Computed values

ordered Hf0.5Zr0.5O2 (#4) / DFT (r2SCAN) / elastic modulus c46 -1.6 GPa
C6H8N12Zn (#2) / r2SCAN+rVV10 / elastic modulus c11 18.1 GPa / elastic modulus c12 12.8 GPa / elastic modulus c13 15.4 GPa / elastic modulus c22 34.9 GPa / elastic modulus c23 12.8 GPa / elastic modulus c33 29.3 GPa
TaNb5Ru6 (#71) / DFT (r2SCAN) / elastic modulus c11 358 GPa / elastic modulus c12 176 GPa / elastic modulus c13 206 GPa / elastic modulus c22 388 GPa / elastic modulus c23 201 GPa / elastic modulus c33 342 GPa
VP2O7 (#43) / r2SCAN+U / elastic modulus c11 145 GPa / elastic modulus c12 41.9 GPa / elastic modulus c13 7.9 GPa / elastic modulus c22 160 GPa / elastic modulus c23 21.5 GPa / elastic modulus c33 59.5 GPa
Ag2GeF8 (#12) / r2SCAN+rVV10 / elastic modulus c46 5.1 GPa
Mn2CoPtN (P4/mmm) / DFT (r2SCAN) / elastic modulus c11 268 GPa / elastic modulus c12 81.7 GPa / elastic modulus c13 120 GPa / elastic modulus c33 370 GPa / elastic modulus c44 87.1 GPa / elastic modulus c66 69.7 GPa
Ba4PbS5 (#79) / r2SCAN+rVV10 / elastic modulus c11 98.2 GPa / elastic modulus c12 26.6 GPa / elastic modulus c13 15.5 GPa / elastic modulus c33 97.2 GPa / elastic modulus c44 16.2 GPa / elastic modulus c66 27.4 GPa
Sc6As2P3Se (#12) / DFT (r2SCAN) / elastic modulus c44 88.8 GPa / elastic modulus c55 61.5 GPa / elastic modulus c66 57.9 GPa / elastic modulus c15 14.2 GPa / elastic modulus c25 -7.9 GPa / elastic modulus c35 -6.1 GPa